With HSE06 hybrid DFT, we obtain for cubic TaCo (space group #221) (-3% biaxial strain parallel to (001)) (remark: not the ground state; doubtful) a V/N of 14.2 Å³ per atom.
Calculations on WTi8 (space group I4/mmm) (on the lattice of WMo8) with HSE06 hybrid DFT yield a mean density of states in a window of roughly ±0.2 eV centred on EF of 1.332 states/eV per atom.
Calculations on tetragonal Au2CuPbTe4 (space group #121) with r2SCAN meta-GGA (remark: doubtful: it includes the strain energy of another functional's geometry) yield a formation energy of -0.10 eV atom⁻¹.
Calculations on tetragonal Ba2InBiO6 (space group #123) (67% unlike-species pairs, P4/mmm ordering) with PET-OMat-S+D3(BJ) (machine-learned potential) yield a V/N of 15.6 Å³ per atom.
Calculations on TiSi3O8 (space group P2/m) (+1.5% biaxial strain in the (001) plane) with revTPSS yield a calculated bandgap of 1.22 eV.
With r2SCAN+rVV10, we obtain for trigonal Pb7SiC4 (space group #156) a lattice parameter along the a axis of 3.614 Å, a unit cell dimension c of 25.42 Å, a calculated density of 8.816 g/cm^3, a mean nearest-neighbour (NN) spacing of 2.187 Å, a shortest C nearest-neighbour distance of 1.316 Å and a first-shell C bond distance (max.) of 2.281 Å.
With r2SCAN+rVV10, we obtain for CI3F (space group Pnma) (at 6 GPa) (remark: doubtful) an electron effective mass of 1.08 mₑ.
With DSH, we obtain for LuOBr (space group Pmmn) (on the lattice of ScOBr) a calculated bandgap of 6.82 eV.
With r2SCAN+D3(BJ), we obtain for monoclinic V3Te2Se4 (space group #8) (under uniaxial strain of -1% in the [010] direction) a V/N of 21.2 Å³ per atom.
With PBEsol+SOC, we obtain for hexagonal EuZnBi (space group #194) a mean density of states in a window of roughly ±0.2 eV centred on EF of 0.923 states/eV per atom, a largest local spin magnetic moment μ_spin of 6.594 Bohr magnetons and a largest orbital moment magnitude on any atom of 0.201 Bohr magnetons.
Calculations on triclinic Hf4Pt4Zn3Cd (space group #2) (+2.4% biaxial strain parallel to (010)) with r2SCAN meta-GGA yield a V/N of 17.9 Å³ per atom.
Calculations on MgPb3S2Se2 (space group R-3m) with SevenNet-l3i5 (machine-learned potential) yield a formation energy of -0.71 eV atom⁻¹.
With HSE06 hybrid DFT, we obtain for monoclinic Pb2Ge3O8 (space group #12) a calculated min. direct gap of 4.578 eV.
With r2SCAN+rVV10, we obtain for rhombohedral In2ZrBr6 (space group #148) a V/N of 31.9 Å³ per atom.
Calculations on orthorhombic InAl4P4Sb (space group #44) with r2SCAN meta-GGA yield a calculated min. direct gap of 0.800 eV.
Calculations on hexagonal BaCo3Cu2 (space group #191) with GGA-PBEsol yield a bulk modulus B of 112 GPa.
Calculations on monoclinic Zr4PSe5 (space group #12) (+1.6% biaxial strain parallel to (001)) with HSE06 hybrid DFT yield a V/N of 23.4 Å³ per atom.
With DFT-LDA, we obtain for monoclinic ordered Hf0.5Zr0.5O3 (space group #6) (remark: doubtful: it includes the strain energy of another functional's geometry) a formation energy of -2.79 eV atom⁻¹.
With r2SCAN meta-GGA, we obtain for rhombohedral Mg4Pt2Ag (space group #166) (-0.8% biaxial strain parallel to (0001)) a perpendicular strain ε⊥ along the (0001) normal of 0.738 %.
With GGA-PBEsol, we obtain for tetragonal Fe6TlSn (space group #123) (ferromagnetic (100) planes stacked antiferromagnetically) a net magnetization of 0.13 Bohr magnetons per atom.
Calculations on cubic RbKZnTe (space group #216) (lattice parameters set to RbKHgTe values) with HSE06 hybrid DFT yield a calculated bandgap of 2.27 eV.
With PET-OMat-S (machine-learned potential), we obtain for tetragonal CsRbPtCl4Br2 (space group #119) (remark: without LO-TO splitting) a highest optical phonon frequency at Γ of 311 cm-1.
With HSE06 hybrid DFT, we obtain for monoclinic Ag4Zn2SiGeSe4Te4 (space group #5) a calculated bandgap of 1.37 eV.
Calculations on tetragonal ordered AlP0.5As0.5 (space group #122) with HSE06 hybrid DFT yield a calculated bandgap of 2.17 eV.
Calculations on orthorhombic MnFePtNi (space group #47) with TPSS (remark: doubtful: it includes the strain energy of another functional's geometry) yield a formation energy of -0.19 eV atom⁻¹.
Calculations on tetragonal WPt3 (space group #123) with MACE-MPA-0 (machine-learned potential) yield a V/N of 15.8 Å³ per atom.
With PET-OMat-S (machine-learned potential), we obtain for GeNiSi (space group Pnma) a formation energy of -0.12 eV atom⁻¹.
Calculations on rhombohedral Zn3HgS2Se2 (space group #160) with Stillinger-Weber (force field) yield a stiffness matrix element C44 of 28.41 GPa, a νH of 0.321, a vL (polycrystal) of 4.459 km/s, a polycrystalline transverse sound velocity of 2.288 km/s and a θD from elastic constants of 269.5 K.
Calculations on rhombohedral NiSnBi (space group #166) with rVV10 yield a bulk modulus B of 54 GPa.
With PET-OMat-S (machine-learned potential), we obtain for trigonal Hf3CuCo2 (space group #164) a Hill shear modulus of 45.23 GPa, a Young's modulus E in the Hill approximation of 122.9 GPa, a stiffness matrix element C11 of 207.0 GPa, a stiffness matrix element C12 of 116.5 GPa, a stiffness matrix element C13 of 113.5 GPa and a stiffness matrix element C33 of 204.6 GPa.
Calculations on Pt3Ni5 (space group R-3m) (at 2.5 GPa) with GGA-PBEsol yield a lattice parameter along the a axis of 2.634 Å, a unit cell dimension c of 49.35 Å, a calculated density of 14.77 g/cm^3, a mean nearest-neighbour (NN) spacing of 2.506 Å and an average of the 12 shortest interatomic distances from the Pt site of 2.621 Å.
Calculations on tetragonal FeCo4In5 (space group #123) (under uniaxial strain of -0.8% in the [110] direction) with SevenNet-l3i5 (machine-learned potential) yield an energy difference ΔE with respect to the unstrained lattice of 0.211 meV/atom and a uniaxial stress (tension positive) of -0.528 GPa.